We ran r²SCAN molecular dynamics on a PKA on the P sublattice of gallium monophosphide (F-43m, no. 216) (with 4 Ga neighbours, 144 atoms per supercell, T = 0 K) (remark: not checked against measurements) and found that its lowest threshold displacement energy for any lasting damage, of 10 directions tried is 11.4 eV, its mean displacement threshold energy for Frenkel pair creation, pair not necessarily involving the primary knock-on atom, averaged over 6 random recoil directions is 25.2 eV and its lowest threshold displacement energy for a Frenkel pair, not necessarily of the struck atom, of 10 directions tried is 12.5 eV.